DFT results

Q: What does VASP (PBEsol) give for Ge, doped with 10^19.95 cm⁻³ Al, grown at 1100 °C (remark: an upper limit)?
A: The log10 of the compensating charge concentration in cm⁻³ is 12.

Q: What does VASP (PBEsol with hybrid band edges) give for WS2 with 50% WSe2, doped with 10^20.66 cm⁻³ Nb, grown at 650 °C with anion share 0.7 (remark: an upper limit)?
A: The log10 of the compensating charge concentration in cm⁻³ is 12.

Task: estimate the DFT code (r2SCAN) result for GaAs:Be (20% GaSb, [Be] = 10^18.16 cm⁻³, growth temperature 400 °C, anion share 0.55) (remark: an upper limit).
Answer: log10 of the compensating charge concentration in cm⁻³ 12

Task: estimate the VASP (PBEsol with hybrid band edges) result for B-doped diamond (C) grown at 1700 °C with a dopant concentration of 10^19.7 cm⁻³ (remark: an upper limit).
Answer: log10 of the compensating charge concentration in cm⁻³ 12

Task: estimate the DFT code (r2SCAN) result for GaAs, doped with 10^16.4 cm⁻³ Mg, grown at 500 °C with anion share 0.5 and 10^−1 bar of hydrogen, annealed at 400 °C (remark: an upper limit).
Answer: log10 of the compensating charge concentration in cm⁻³ 12

Q: What does our DFT code (r2SCAN) give for zinc-doped AlSb with a dopant concentration of 10^17.5 cm⁻³, annealed at 400 °C after growth at 400 °C, an anion share of 0.27 and a hydrogen partial pressure of 10^−1 bar (remark: an upper limit)?
A: The log10 of the compensating charge concentration in cm⁻³ is 12.

Q: What does our DFT code (r2SCAN) give for SnS, doped with 10^19 cm⁻³ Li, grown at 400 °C with anion share 1 and 10^−2.5 bar of hydrogen, annealed at 275 °C (remark: hydrogen from H2 or its compound with the anion, whichever gives it the lower chemical potential; an upper limit)?
A: The log10 of the compensating charge concentration in cm⁻³ is 12.

Q: What does HSE (25% exact exchange in Si, 33% in Ge) defect energies in mass action give for Ge:Ga (N_Ga = 10^20.45 cm⁻³, T_growth = 600 °C) (remark: an upper limit)?
A: The log10 of the compensating charge concentration in cm⁻³ is 12.